Computed values

According to DFT (PBEsol), a 6-atom Au cluster on Ru(0001), with a full layer of H in fcc hollows (lowest form found, unreacted with the surface) (remark: the same calculation in r2SCAN+rVV10 missed its lab check; a larger cell may hold a lower, longer shape; rests on an intact structure that is metastable against reacting with the surface) has an energy released per atom when isolated adatoms aggregate into the cluster (positive if exothermic) of 0.66 eV, an energy to remove one atom from the cluster as an isolated adatom of 0.79 eV, an energy per atom relative to the bulk metal of 0.80 eV, a binding energy per atom relative to free atoms (positive = bound) of 2.93 eV, a splitting energy into 4-atom + 2-atom adsorbed clusters of 1.23 eV and a splitting energy into 3-atom + 3-atom adsorbed clusters of 0.66 eV.
According to DFT (PBEsol), a 5-atom Cu cluster on monolayer 1T-HfS2 (lowest form found, unreacted with the surface) (remark: the same calculation in r2SCAN+rVV10 missed its lab check) has an energy released per atom when isolated adatoms aggregate into the cluster (positive if exothermic) of -0.37 eV, an energy to remove one atom from the cluster as an isolated adatom of -0.23 eV, an energy per atom relative to the bulk metal of 1.16 eV, a binding energy per atom relative to free atoms (positive = bound) of 2.92 eV and a splitting energy into 3-atom + 2-atom adsorbed clusters of 0.46 eV.
According to RPBE, Sb ad-cluster of 3 atoms on W(110) (lowest form found, unreacted with the surface) (remark: the same calculation in r2SCAN+rVV10 missed its lab check) has an energy released per atom when isolated adatoms aggregate into the cluster (positive if exothermic) of -0.16 eV, an energy to remove one atom from the cluster as an isolated adatom of -0.27 eV and a binding energy per atom relative to free atoms (positive = bound) of 4.01 eV.
At the DFT (PBEsol) level, a 5-atom Ir cluster on TiN(111) capped by 1 ML NH occupying the N sites of the following layer (lowest form found, unreacted with the surface) (remark: the same calculation in r2SCAN+rVV10 missed its lab check; rests on an intact structure that is metastable against reacting with the surface; an idealized termination) shows an energy released per atom when isolated adatoms aggregate into the cluster (positive if exothermic) of 0.75 eV, an energy to remove one atom from the cluster as an isolated adatom of 1.17 eV, an energy per atom relative to the bulk metal of 3.20 eV, a binding energy per atom relative to free atoms (positive = bound) of 5.18 eV and a splitting energy into 3-atom + 2-atom adsorbed clusters of 2.67 eV.
At the HSE06+D3(BJ)//r²SCAN+rVV10 level, the α-Al2O3(0001)-supported Mo_6 cluster (bare support) (lowest form found, unreacted with the surface) (remark: the same calculation in r2SCAN+rVV10 missed its lab check; the flat form isn't level) shows an energy released per atom when isolated adatoms aggregate into the cluster (positive if exothermic) of 2.20 eV, a binding energy per atom relative to free atoms (positive = bound) of 3.54 eV and a splitting energy into 4-atom + 2-atom adsorbed clusters of 3.04 eV.
According to r²SCAN+rVV10, a supported Rh_5 cluster on a single layer of MoTe2 (lowest form found, unreacted with the surface) (remark: this method missed its lab check) has an energy released per atom when isolated adatoms aggregate into the cluster (positive if exothermic) of 0.69 eV, an energy to remove one atom from the cluster as an isolated adatom of 0.90 eV, an energy per atom relative to the bulk metal of 2.04 eV and a binding energy per atom relative to free atoms (positive = bound) of 3.75 eV.
According to RPBE, Ru ad-cluster of 3 atoms on Ti(0001) (lowest form found, unreacted with the surface) (remark: the same calculation in r2SCAN+rVV10 missed its lab check; the slab's magnetism may be an artefact) has an energy released per atom when isolated adatoms aggregate into the cluster (positive if exothermic) of -0.06 eV, an energy to remove one atom from the cluster as an isolated adatom of -0.05 eV, an energy per atom relative to the bulk metal of -0.33 eV and a binding energy per atom relative to free atoms (positive = bound) of 6.31 eV.
At the DFT (PBEsol) level, a 6-atom In cluster on Ta(110) (lowest form found, unreacted with the surface) (remark: the same calculation in r2SCAN+rVV10 missed its lab check; a larger cell may hold a lower, longer shape) shows an energy released per atom when isolated adatoms aggregate into the cluster (positive if exothermic) of 0.32 eV, an energy to remove one atom from the cluster as an isolated adatom of 0.44 eV, a binding energy per atom relative to free atoms (positive = bound) of 3.41 eV, a splitting energy into 4-atom + 2-atom adsorbed clusters of 0.63 eV and a splitting energy into 3-atom + 3-atom adsorbed clusters of 0.60 eV.
At the HSE06+D3(BJ)//r²SCAN+rVV10 level, Ni_6/MgO(100) (clean surface) (lowest form found, unreacted with the surface) (remark: the same calculation in r2SCAN+rVV10 missed its lab check; the program warned about an electronic state) shows an energy released per atom when isolated adatoms aggregate into the cluster (positive if exothermic) of 1.12 eV.
At the DFT (PBEsol) level, a 4-atom titanium nucleus on clean θ-TaN(0001) (Ta-terminated) (lowest form found, unreacted with the surface) (remark: the same calculation in r2SCAN+rVV10 missed its lab check) shows an energy released per atom when isolated adatoms aggregate into the cluster (positive if exothermic) of 0.18 eV, an energy to remove one atom from the cluster as an isolated adatom of 0.06 eV, an energy per atom relative to the bulk metal of -0.03 eV, a binding energy per atom relative to free atoms (positive = bound) of 5.85 eV and a splitting energy into 2-atom + 2-atom adsorbed clusters of 0.39 eV.
At the rev-vdW-DF2 level, W_6/h-BN monolayer (lowest form found, unreacted with the surface) (remark: the same calculation in r2SCAN+rVV10 missed its lab check) shows an energy released per atom when isolated adatoms aggregate into the cluster (positive if exothermic) of 4.88 eV, an energy to remove one atom from the cluster as an isolated adatom of 6.40 eV, an energy per atom relative to the bulk metal of 3.50 eV, a binding energy per atom relative to free atoms (positive = bound) of 5.23 eV, a splitting energy into 4-atom + 2-atom adsorbed clusters of 7.76 eV and a splitting energy into 3-atom + 3-atom adsorbed clusters of 7.65 eV.
At the HSE06+D3(BJ)//r²SCAN+rVV10 level, Ni2 supported on H-capped Si(111), with a single H atom per top-layer Si atom (lowest form found, including any reaction with the surface) (remark: the same calculation in r2SCAN+rVV10 missed its lab check; an atom lies within the surface; includes the cost of raising sunken adatoms to the surface; it reacts with the surface, and a lower structure may well be missing) shows an energy released per atom when isolated adatoms aggregate into the cluster (positive if exothermic) of -0.28 eV.
At the rev-vdW-DF2 level, a supported Nb_3 cluster on a single layer of MoS2 (lowest form found, unreacted with the surface) (remark: the same calculation in r2SCAN+rVV10 missed its lab check; rests on an intact structure that is metastable against reacting with the surface) shows an energy released per atom when isolated adatoms aggregate into the cluster (positive if exothermic) of 1.79 eV, an energy to remove one atom from the cluster as an isolated adatom of 2.88 eV and an energy per atom relative to the bulk metal of 2.61 eV.
At the r²SCAN+rVV10 level, Cu_4 cluster on the clean m-ZrO2(-111) surface (lowest form found, unreacted with the surface) (remark: this method missed its lab check) shows an energy released per atom when isolated adatoms aggregate into the cluster (positive if exothermic) of 1.11 eV, an energy to remove one atom from the cluster as an isolated adatom of 1.88 eV, an energy per atom relative to the bulk metal of 1.39 eV, a binding energy per atom relative to free atoms (positive = bound) of 2.74 eV and a splitting energy into 2-atom + 2-atom adsorbed clusters of 1.10 eV.
At the HSE06+D3(BJ)//r²SCAN+rVV10 level, a 2-atom Ni cluster on bare β-Si3N4(0001) (lowest form found, unreacted with the surface) (remark: the same calculation in r2SCAN+rVV10 missed its lab check; the surface is metastable, as it has a lower form) shows an energy released per atom when isolated adatoms aggregate into the cluster (positive if exothermic) of 0.03 eV, an energy to remove one atom from the cluster as an isolated adatom of 0.06 eV and a binding energy per atom relative to free atoms (positive = bound) of 3.99 eV.
At the DFT (PBEsol) level, Cu_6 supported on Ge(100)(2×1)-H, two H per dimer (one on each dimer atom) (lowest form found, unreacted with the surface) (remark: the same calculation in r2SCAN+rVV10 missed its lab check; an atom lies within the surface; includes the cost of raising sunken adatoms to the surface; a larger cell may hold a lower, longer shape; rests on an intact structure that is metastable against reacting with the surface) shows an energy released per atom when isolated adatoms aggregate into the cluster (positive if exothermic) of 0.70 eV and an energy to remove one atom from the cluster as an isolated adatom of 1.07 eV.
At the r²SCAN+rVV10 level, Pt_4/GaN(10-10) (clean surface) (lowest form found, unreacted with the surface) (remark: this method missed its lab check) shows an energy released per atom when isolated adatoms aggregate into the cluster (positive if exothermic) of 0.71 eV, an energy to remove one atom from the cluster as an isolated adatom of 1.21 eV, an energy per atom relative to the bulk metal of 1.32 eV, a binding energy per atom relative to free atoms (positive = bound) of 4.79 eV and a splitting energy into 2-atom + 2-atom adsorbed clusters of 1.56 eV.
At the DFT (PBEsol) level, Ti ad-cluster of 5 atoms on Mo(110) (lowest form found, unreacted with the surface) (remark: the same calculation in r2SCAN+rVV10 missed its lab check) shows an energy released per atom when isolated adatoms aggregate into the cluster (positive if exothermic) of 0.42 eV, an energy to remove one atom from the cluster as an isolated adatom of 0.40 eV, an energy per atom relative to the bulk metal of -0.24 eV, a binding energy per atom relative to free atoms (positive = bound) of 6.07 eV and a splitting energy into 3-atom + 2-atom adsorbed clusters of 0.75 eV.
At the DFT (PBEsol) level, Ru_5/TaC(100) (clean surface) (lowest form found, unreacted with the surface) (remark: the same calculation in r2SCAN+rVV10 missed its lab check) shows an energy released per atom when isolated adatoms aggregate into the cluster (positive if exothermic) of 0.84 eV, an energy to remove one atom from the cluster as an isolated adatom of 0.98 eV, an energy per atom relative to the bulk metal of 1.27 eV, a binding energy per atom relative to free atoms (positive = bound) of 6.50 eV and a splitting energy into 3-atom + 2-atom adsorbed clusters of 1.13 eV.
According to RPBE, a 2-atom Cu cluster on bare NiSi(010), in the setting Pnma, whose b is the shortest axis (lowest form found, including any reaction with the surface) (remark: the same calculation in r2SCAN+rVV10 missed its lab check; may include a change of the surface itself; it reacts with the surface, and a lower structure may well be missing; the thin slab distorts; the surface is metastable, as it has a lower form) has an energy released per atom when isolated adatoms aggregate into the cluster (positive if exothermic) of 0.00 eV, an energy per atom relative to the bulk metal of -0.16 eV and a binding energy per atom relative to free atoms (positive = bound) of 3.20 eV.
According to RPBE, Rh ad-cluster of 5 atoms on Ag(111) (lowest form found, unreacted with the surface) (remark: the same calculation in r2SCAN+rVV10 missed its lab check) has an energy released per atom when isolated adatoms aggregate into the cluster (positive if exothermic) of 1.20 eV, an energy to remove one atom from the cluster as an isolated adatom of 1.52 eV, an energy per atom relative to the bulk metal of 1.53 eV, a binding energy per atom relative to free atoms (positive = bound) of 3.45 eV and a splitting energy into 3-atom + 2-atom adsorbed clusters of 1.89 eV.
According to r²SCAN+rVV10, Pt_4 cluster on the clean m-HfO2(-111) surface (lowest form found, unreacted with the surface) (remark: this method missed its lab check; rests on an intact structure that is metastable against reacting with the surface) has an energy released per atom when isolated adatoms aggregate into the cluster (positive if exothermic) of 1.32 eV and an energy to remove one atom from the cluster as an isolated adatom of 1.89 eV.
According to r²SCAN+rVV10, a 6-atom Mo cluster on bare Si0.5Ge0.5(100), with buckled dimers (p(2×2)) (lowest form found, unreacted with the surface) (remark: this method missed its lab check; may include a change of the surface itself; an atom lies within the surface; a larger cell may hold a lower, longer shape; rests on an intact structure that is metastable against reacting with the surface) has an energy released per atom when isolated adatoms aggregate into the cluster (positive if exothermic) of 0.67 eV, an energy to remove one atom from the cluster as an isolated adatom of 0.87 eV, an energy per atom relative to the bulk metal of 1.47 eV, a binding energy per atom relative to free atoms (positive = bound) of 4.52 eV and a splitting energy into 3-atom + 3-atom adsorbed clusters of 0.74 eV.
According to r²SCAN+rVV10, a 5-atom Mo cluster on bare AlN(10-10) (lowest form found, unreacted with the surface) (remark: this method missed its lab check; a larger cell may hold a lower, longer shape) has an energy released per atom when isolated adatoms aggregate into the cluster (positive if exothermic) of 1.73 eV, an energy to remove one atom from the cluster as an isolated adatom of 2.47 eV, an energy per atom relative to the bulk metal of 2.07 eV, a binding energy per atom relative to free atoms (positive = bound) of 3.92 eV and a splitting energy into 3-atom + 2-atom adsorbed clusters of 2.31 eV.